{"compound": "2H-MoTe2", "space_group": "P63/mmc", "method": "GLLB-SC", "electron band mass [m_e]": 0.49}
{"compound": "alpha-Ca2SiO4", "space_group": "P-3m1", "method": "HSE06@PBE", "calculated E_gap [eV]": 5.98}
{"compound": "monoclinic Pt2NiPdGe2Si2", "space_group": "Pm", "system": "[100], [001] shear strain component = +6.75%", "method": "DFT (PBEsol)", "average DOS within approximately ±0.2 eV of the Fermi level [states/eV per atom]": 0.297, "energy relative to the unstrained structure [meV per atom]": 21.29, "tangential stress [GPa]": 6.784}
{"compound": "tetragonal Ti2CS2", "space_group": "I4/mmm", "system": "biaxially strained by +0.5% in the (001) plane", "method": "PBE+D3(BJ)", "remark": "doubtful", "average DOS within approximately ±0.2 eV of the Fermi level [states/eV per atom]": 0.263}
{"compound": "tetragonal LaCuOSe", "space_group": "P4/nmm", "system": "biaxially strained by -1.5% in the (110) plane", "method": "AM05", "direction-averaged hole mass mh (harmonic mean) [m_e]": 0.597, "energy relative to the unstrained structure [meV per atom]": 3.409, "average in-plane normal stress (+ tensile, − compressive) [GPa]": -2.140, "observed": "LaCuOSe (P4/nmm): hole mass = 1.6 m_e (film, 1.7e+21 carriers per cm³, Mg-doped, degenerate, Drude analysis with Hall data, free-carrier absorption)"}
{"compound": "Pb3LaTa3O12", "space_group": "R3m", "method": "DFT (PBEsol)", "formation energy per atom [eV atom⁻¹]": -2.50}
{"compound": "cubic ZrC", "space_group": "Fm-3m", "system": "in the NbC lattice", "method": "PET-OMat-S (machine-learned potential)", "aggregate compressional wave velocity VP [km s⁻¹]": 9.444, "aggregate shear-wave velocity VS [km s⁻¹]": 5.494, "θD from elastic constants [K]": 805.7, "observed": "unstrained ZrC (NaCl type, Fm-3m): Debye temperature = 690 K (from elastic constants)"}
{"compound": "hexagonal AlB2N2P", "space_group": "P-6m2", "system": "under 2 GPa pressure", "method": "PBE+D3(BJ)", "relative change in volume ΔV/V0 [%]": -6.084}
{"compound": "CuAlO2", "space_group": "P4/mmm", "method": "DFT-LDA", "calculated E_gap [eV]": 0.00}
{"compound": "tetragonal La2NiIn5Ga5", "space_group": "I-4m2", "system": "biaxially strained by -0.8% in the (001) plane", "method": "DFT (PBE)", "calculated E_gap [eV]": 0.00}
{"compound": "tetragonal AuIn", "space_group": "P4/mmm", "system": "P4/mmm starting geometry", "method": "DFT (PBEsol)", "formation energy per atom [eV atom⁻¹]": -0.15, "observed": "AuIn (phase not stated): formation enthalpy = -10.8 kcal/mol, or -0.234 eV/atom (298.15 K)"}
{"compound": "trigonal Al2NP", "space_group": "P3m1", "method": "PET-MAD-S 1.6 (machine-learned potential)", "elastic constant C44 [GPa]": 60.87, "Poisson's ratio (Hill)": 0.269, "hardness (Vickers, empirical estimate) [GPa]": 10.07, "aggregate compressional wave velocity VP [km s⁻¹]": 8.752, "aggregate shear-wave velocity VS [km s⁻¹]": 4.918, "θD from elastic constants [K]": 662.1}
{"compound": "triclinic YTaBr7Cl", "space_group": "P1", "system": "biaxially strained by +2.4% in the (100) plane", "method": "HSE06 hybrid DFT", "calculated E_gap [eV]": 2.33}
{"compound": "orthorhombic Mg4HfTiO8", "space_group": "P2221", "method": "TPSS", "calculated minimum direct band gap [eV]": 3.746}
{"compound": "tetragonal AgAl3", "space_group": "P4/mmm", "method": "DFT (PBE)", "remark": "doubtful", "mean Fermi velocity ⟨vF⟩ [10⁵ m/s]": 9.715}
{"compound": "cubic AlN", "space_group": "Fm-3m", "method": "GW (G₀W₀@PBE)", "calculated E_gap [eV]": 5.98, "observed": "AlN (2H, P63mc): band gap = 6.2 eV (direct)"}
{"compound": "tetragonal Ca2SnGeF8", "space_group": "P4mm", "system": "under 4 GPa pressure", "method": "GW (G₀W₀@PBEsol)", "calculated E_gap [eV]": 5.39}
{"compound": "monoclinic HfSi2O6", "space_group": "C2", "method": "r2SCAN meta-GGA", "calculated minimum direct band gap [eV]": 5.964}
{"compound": "Cd3F2Br2Cl2", "space_group": "Fmmm", "system": "-1% uniaxial strain along [001]", "method": "DFT-LDA", "electron band mass [m_e]": 0.28}
{"compound": "orthorhombic GeSi11", "space_group": "Pmm2", "system": "under uniaxial strain of +3% in the [010] direction, other dimensions fixed", "method": "MACE-MPA-0 (machine-learned potential)", "energy relative to the unstrained structure [meV per atom]": 8.734, "uniaxial normal stress (compression negative) [GPa]": 4.408}
{"compound": "tetragonal PbTiO3", "space_group": "P4mm", "system": "uniaxial strain ∥ [001]: -1.5%", "method": "DFT (PBEsol)", "direction-averaged hole mass mh (harmonic mean) [m_e]": 0.473, "energy relative to the unstrained structure [meV per atom]": 0.165, "uniaxial normal stress (compression negative) [GPa]": -0.238}
{"compound": "cubic CaSrTi2O6", "space_group": "Fm-3m", "method": "DFT-LDA", "D_calc [g/cm^3]": 4.697, "avg. NN distance rNN [Å]": 2.077, "unit-cell edge length a [Å]": 7.673, "mean bond length between the Ca site and its 12 nearest neighbours [Å]": 2.713}
{"compound": "sodalite-type Ca4Al6O13", "system": "biaxially strained by -1% in the (001) plane", "method": "DFT (PBE)", "energy relative to the unstrained structure [meV per atom]": 1.311, "average in-plane normal stress (+ tensile, − compressive) [GPa]": -1.250}
{"compound": "rhombohedral BiAs", "space_group": "R3m", "method": "BLYP", "remark": "doubtful: it relaxed to a cell whose proportions differ from the given one's by over 8%; without LO-TO splitting", "ω_max(Γ) [cm^-1]": 174}
{"compound": "monoclinic GeSi2N4", "space_group": "P21/m", "system": "+1.6% biaxial strain parallel to (001), zero out-of-plane strain", "method": "DFT (PBE)", "direction-averaged hole mass mh (harmonic mean) [m_e]": 1.141, "average in-plane normal stress (+ tensile, − compressive) [GPa]": 7.543}
{"compound": "beta-Ti", "method": "SCAN", "average DOS within approximately ±0.2 eV of the Fermi level [states/eV per atom]": 2.091, "mean Fermi velocity ⟨vF⟩ [10⁵ m/s]": 3.208}
{"compound": "hexagonal TaC", "space_group": "P63mc", "method": "DFT (PBEsol)", "formation energy per atom [eV atom⁻¹]": -0.04, "observed": "TaC (Fm-3m): formation enthalpy = -143.6 kJ/mol (298 K)"}
{"compound": "Sc4C2Ge", "space_group": "R3m", "method": "r²SCAN+rVV10", "remark": "doubtful: it includes the strain energy of another functional's geometry", "formation energy per atom [eV atom⁻¹]": -0.29}
{"compound": "tetragonal Cd3SeTe2", "space_group": "I-4m2", "method": "HSE06 hybrid DFT", "calculated minimum direct band gap [eV]": 1.446}
{"compound": "monoclinic Al2TaNbS8", "space_group": "C2", "system": "biaxially strained by -1.5% in the (001) plane", "method": "DFT (PBEsol)", "unit-cell edge length a [Å]": 7.591, "b [Å]": 9.787, "unit-cell edge length c [Å]": 7.799, "D_calc [g/cm^3]": 3.349, "avg. NN distance rNN [Å]": 2.264, "shortest center-to-vertex distance in the Nb coordination polyhedron [Å]": 2.275}
{"compound": "HgZn2S3", "space_group": "P3m1", "method": "DFT-LDA", "calculated E_gap [eV]": 0.39}
{"compound": "LiAlCo4Se8", "space_group": "F-43m", "method": "r2SCAN meta-GGA", "bulk modulus [GPa]": 82}